Relaxed structures from a DFT study of a free-standing (101) film of 2 cation layers cut from rutile (P42/mnm) TiO2; bare

They can include metastable forms, forms that only their symmetry keeps from distorting, and reference structures, such as a clean host or a free molecule. Many lattices were held, and may come from another functional. Learned potentials proposed many of the starting structures, and made any amorphous part.

A film (8 O and 4 Ti atoms), relaxed in r2SCAN+rVV10:
12
Lattice="4.5839 0 0 0 5.4515 0 0 0 18.2" pbc="T T F"
O 3.31 0.101 6.996
O 3.557 2.826 6.996
Ti 3.874 1.427 8.078
Ti 2.994 4.153 8.078
O 1.044 1.284 8.664
O 1.24 4.01 8.664
O 3.337 2.663 9.536
O 3.532 5.389 9.536
Ti 1.583 2.52 10.122
Ti 0.702 5.246 10.122
O 1.266 1.121 11.204
O 1.02 3.846 11.204
